Simulation summary

Task: estimate the r2SCAN result for quaternary Heusler CoFeSiV.
Answer: B0 241 GPa

Q: What does r2SCAN+rVV10 give for rhombohedral Nb4Se10W (R3m)?
A: The B0 is 46 GPa.

Q: What does r2SCAN+U give for monoclinic CdO32Sr3V12 (C2/m)?
A: The B0 is 65 GPa.

Q: What does r2SCAN give for tetragonal LaLiN (P4/nmm)?
A: The B0 is 52 GPa.

Task: estimate the r2SCAN result for tetragonal Mo2Nb2W3 (I4/mmm).
Answer: B0 262 GPa

Task: estimate the r2SCAN result for Ti3Ga3C5 (P63/mmc).
Answer: B0 198 GPa

Q: What does r2SCAN give for trigonal Cr5Ga (P-3m1)?
A: The B0 is 108 GPa.

Q: What does r2SCAN give for Ni5Ge (Cmme)?
A: The B0 is 211 GPa.